1. Tb6Co2Ga (space group Immm): GGA-PBE volume 24.5 A^3/atom
2. HfSiO4 (hafnium silicate) (space group C2/c): GGA-PBEsol calculated density 4.034 g/cc, average distance from each atom to its closest neighbor 1.725 Å, a 5.367 Å, b lattice parameter 16.64 Å, c-axis lattice parameter 5.421 Å, β (conventional cell) 113.0 degrees; vs measured: HfSiO4 (hafnon (zircon type), I41/amd): density = 6.97 g/cm³
3. NiY2SnS6 (space group P-6m2): PET-OMat-S (machine-learned potential) (remark: without LO-TO splitting) ω_max(Γ) 402 cm-1
4. Li2CoF5 (space group C2/c): PBE+U largest local magnetic moment (spin contribution) 3.260 μB
5. ZrCo6Ge3Si3 (space group P-6m2), uniaxially strained by +0.8% along [1-100]: MACE-MPA-0 (machine-learned potential) energy relative to the unstrained structure 0.617 meV/atom, uniaxial stress (tension positive) 1.925 GPa
6. Mg3Zn2O5 (space group R-3m), under an applied pressure of 2 GPa: GGA-PBE volume 9.7 A^3/atom
7. In6AlAs7 (space group Cm), uniaxially strained by +1.6% along [100]: MACE-MPA-0 (machine-learned potential) volume 28.8 A^3/atom
8. Al2AsP (space group P3m1): GW (G0W0 from PBE) calculated band gap 2.37 eV